Calculated properties

With DFT-r2SCAN, we obtain for Ca3Au2Al9 [Immm, #71] a real permittivity ε′ at 633 nm of -0.39 and an imaginary dielectric function ε2(633 nm) of 28. Calculations on Pd2Au3Bi4 [C2/m, #12] with DFT-r2SCAN yield a real permittivity ε′ at 633 nm of -4.4 and an imaginary dielectric function ε2(633 nm) of 23.